DFT results

TlBiS2 [R-3m], -0.75% biaxial strain in the (0001) plane by PET-OMat-S (machine-learned potential) -> elastic strain energy 0.684 meV atom⁻¹, mean biaxial stress (tension positive) -0.521 GPa
Al3In2NP4 [Cm, no. 8], ε_biax = -1% in the (010) plane by MACE-MPA-0 (machine-learned potential) -> elastic strain energy 2.259 meV atom⁻¹, mean biaxial stress (tension positive) -1.813 GPa